DFT results

| compound | space group | method | bulk modulus B_0 [GPa] |
|---|---|---|---|
| TaBiCaSrO6 | P21 | DFT (r2SCAN) | 123 |